At the PBEsol level, ordered In$_{0.5}$Al$_{0.5}$S (I4/mcm) shows a density of states within about 0.2 eV of the Fermi level of 0.057 states/eV per atom, a shear modulus (Hill average) of 26.88 GPa, a Young's modulus (Hill average) of 66.00 GPa, an elastic constant C11 of 74.27 GPa, an elastic constant C12 of 24.50 GPa and an elastic constant C13 of 11.66 GPa.
According to PBEsol, MoSe$_2$ (molybdenum(IV) selenide) (P4$_2$/mnm) has a density of states within about 0.2 eV of the Fermi level of 0.643 states/eV per atom.
According to PBEsol, rocksalt titanium(IV) carbide (Fm$\bar{3}$m) (under uniaxial strain of +1.5% in the [001] direction) has a density of states within about 0.2 eV of the Fermi level of 0.150 states/eV per atom, a Drude plasma energy (mean over directions) of 3.594 eV, a Drude plasma energy (in the basal plane) of 3.594 eV, a Drude plasma energy (along c) of 3.594 eV, a resistivity times mean free path, ρλ (mean over directions) of 23.37 10⁻¹⁶ Ω m² and a resistivity times mean free path, ρλ (in the basal plane) of 23.45 10⁻¹⁶ Ω m².
According to r²SCAN, Cu2HgPbS4 (I-42m) (at 1 GPa) has a density of states within about 0.2 eV of the Fermi level of 0.229 states/eV per atom.
According to HSE06, O3-LiMoO$_2$ (at p = 4 GPa) has a density of states within about 0.2 eV of the Fermi level of 0.180 states/eV per atom and a mean Fermi velocity of 8.459 10⁵ m/s.
At the r²SCAN level, InMg$_3$N (Pm$\bar{3}$m) shows a density of states within about 0.2 eV of the Fermi level of 0.273 states/eV per atom, a shear modulus (Hill average) of 50.52 GPa, a Young's modulus (Hill average) of 124.7 GPa, an elastic constant C11 of 123.4 GPa, an elastic constant C12 of 55.50 GPa and an elastic constant C44 of 65.97 GPa.
At the WC level, Pt$_2$RhSn (P4/mmm) (under uniaxial strain of +2.4% in the [110] direction) shows a density of states within about 0.2 eV of the Fermi level of 0.643 states/eV per atom and a mean Fermi velocity of 2.898 10⁵ m/s.
According to PBEsol, Hf$_3$NV (Pm$\bar{3}$m) has a density of states within about 0.2 eV of the Fermi level of 0.770 states/eV per atom, a shear modulus (Hill average) of 101.3 GPa, a Young's modulus (Hill average) of 254.5 GPa, an elastic constant C11 of 303.4 GPa, an elastic constant C12 of 109.4 GPa and an elastic constant C44 of 104.2 GPa.
According to TM, Ru$_3$Ta (Pm$\bar{3}$m) has a density of states within about 0.2 eV of the Fermi level of 1.106 states/eV per atom and a mean Fermi velocity of 4.838 10⁵ m/s.
According to HSE06, FeInPt$_2$ (P4/mmm) (remark: not the ground state) has a density of states within about 0.2 eV of the Fermi level of 0.240 states/eV per atom, a spin polarisation near the Fermi level of -9.64 % and a largest spin moment on one atom of 3.507 μB.
According to r2SCAN+SOC, Ta2WSi2 (P4/mbm) has a density of states within about 0.2 eV of the Fermi level of 0.481 states/eV per atom.
According to vdW-DF2, Pd$_5$RhV$_2$ (I4/mmm) has a density of states within about 0.2 eV of the Fermi level of 1.237 states/eV per atom, a spin polarisation near the Fermi level of 69.82 % and a largest spin moment on one atom of 1.179 μB.
According to PBEsol, In$_5$PtZr (P4/mmm) has a density of states within about 0.2 eV of the Fermi level of 0.448 states/eV per atom, a shear modulus (Hill average) of 25.65 GPa, a Young's modulus (Hill average) of 70.42 GPa, an elastic constant C11 of 132.8 GPa, an elastic constant C12 of 62.56 GPa and an elastic constant C13 of 78.45 GPa.
At the PBEsol level, Ti4TaCo3 (P4/mmm) (+1.6% uniaxial strain along [110]) shows a density of states within about 0.2 eV of the Fermi level of 1.004 states/eV per atom, an energy relative to the unstrained cell of 1.415 meV/atom and a uniaxial stress, positive in tension of 2.229 GPa.
At the PBEsol level, CdLa$_3$O (Pm$\bar{3}$m) (remark: doubtful) shows a density of states within about 0.2 eV of the Fermi level of 0.661 states/eV per atom.
At the HSE06 level, Ni$_3$Ta (Pm$\bar{3}$n) shows a density of states within about 0.2 eV of the Fermi level of 0.567 states/eV per atom.
At the r²SCAN level, SrRhNi (Imma) shows a density of states within about 0.2 eV of the Fermi level of 0.753 states/eV per atom, a Drude plasma energy (mean over directions) of 3.803 eV and a resistivity times mean free path, ρλ (mean over directions) of 13.80 10⁻¹⁶ Ω m².
At the PBEsol level, PbW$_5$ (Cmmm) shows a density of states within about 0.2 eV of the Fermi level of 0.749 states/eV per atom.
According to WC, AgBiSr (P$\bar{6}$m2) has a density of states within about 0.2 eV of the Fermi level of 0.243 states/eV per atom and a mean Fermi velocity of 3.956 10⁵ m/s.
At the HSE12 level, AuCu$_2$Y$_3$ (P4/mmm) shows a density of states within about 0.2 eV of the Fermi level of 0.429 states/eV per atom.
At the MS2 level, ordered BaZnGe$_{0.5}$Sn$_{0.5}$ (P$\bar{6}$m2) shows a density of states within about 0.2 eV of the Fermi level of 0.290 states/eV per atom.
At the HSE06 level, NbRu$_2$Ti (Fm$\bar{3}$m) shows a density of states within about 0.2 eV of the Fermi level of 0.469 states/eV per atom and a mean Fermi velocity of 4.581 10⁵ m/s.
At the optPBE-vdW level, CoInMn$_2$ (F$\bar{4}$3m) (remark: not the ground state) shows a density of states within about 0.2 eV of the Fermi level of 0.717 states/eV per atom, a mean Fermi velocity of 3.074 10⁵ m/s, a spin polarisation near the Fermi level of -30.10 % and a largest spin moment on one atom of 3.416 μB.
According to r²SCAN, BaGaSnZn$_2$ (I4mm) has a density of states within about 0.2 eV of the Fermi level of 0.323 states/eV per atom, a Drude plasma energy (mean over directions) of 4.590 eV, a Drude plasma energy (in the basal plane) of 4.783 eV, a Drude plasma energy (along c) of 4.177 eV, a resistivity times mean free path, ρλ (mean over directions) of 18.48 10⁻¹⁶ Ω m² and a resistivity times mean free path, ρλ (in the basal plane) of 18.20 10⁻¹⁶ Ω m².
At the LDA level, antiperovskite AlCSc$_3$ shows a density of states within about 0.2 eV of the Fermi level of 0.276 states/eV per atom.
At the r2SCAN-L level, CuTi$_3$ (Fm$\bar{3}$m) (fixed Ti$_3$Ir cell) (remark: doubtful: the cells may be in different spin or electronic states, so their differences needn't come from the stated change) shows a density of states within about 0.2 eV of the Fermi level of 1.287 states/eV per atom and a mean Fermi velocity of 2.300 10⁵ m/s.
At the HSE06 level, Al$_4$CuSi (R$\bar{3}$m) (remark: doubtful: the k-mesh, or the interpolation on it, may be too coarse) shows a density of states within about 0.2 eV of the Fermi level of 0.276 states/eV per atom.
According to PBEsol, C$_4$Ca$_3$Co (C2/m) (+1% biaxial strain parallel to (100), zero out-of-plane strain) has a density of states within about 0.2 eV of the Fermi level of 0.307 states/eV per atom, an energy relative to the unstrained cell of 1.434 meV/atom and a mean in-plane stress, positive in tension of 1.482 GPa.
At the r2SCAN+SOC level, C$_2$N$_3$Nb$_2$W$_3$ (P$\bar{6}$m2) shows a density of states within about 0.2 eV of the Fermi level of 0.255 states/eV per atom.
According to LDA, Cd$_4$LaY (F$\bar{4}$3m) (fixed Mg$_4$LaY cell) has a density of states within about 0.2 eV of the Fermi level of 0.950 states/eV per atom.
At the HSE06 level, fcc metallic silver (under biaxial strain of +1.5% in the (110) plane) shows a density of states within about 0.2 eV of the Fermi level of 0.236 states/eV per atom and a mean Fermi velocity of 16.14 10⁵ m/s.
According to HSE03+SOC, Au2AgAl (Cmmm) (on the lattice of Au2AgZn) has a density of states within about 0.2 eV of the Fermi level of 0.302 states/eV per atom and a mean Fermi velocity of 9.474 10⁵ m/s.